Computed values

ordered Zr0.5Ti0.5NbNi2Si4 (space group I4mm) | SevenNet-l3i5 (machine-learned potential) | transverse acoustic velocity vT in polycrystalline form 3.518 km s⁻¹ | θD from elastic constants 486.2 K